Calculated properties

Crystal & Space group & Functional & Result \\
\hline
CoIrSb2Ti2 & #6 & r2SCAN with spin–orbit coupling & valence-band spin-splitting energy 0.00 meV; spin splitting Δ_CB 6 meV; conduction-band spin-splitting coefficient α 0.11 eV Å \\
CaCl4Mg & #10 & r2SCAN with spin–orbit coupling & valence-band spin-splitting energy 0.00 meV; valence-band spin-splitting coefficient α 0.00 eV Å; spin splitting Δ_CB 0.00 meV; conduction-band spin-splitting coefficient α 0.00 eV Å \\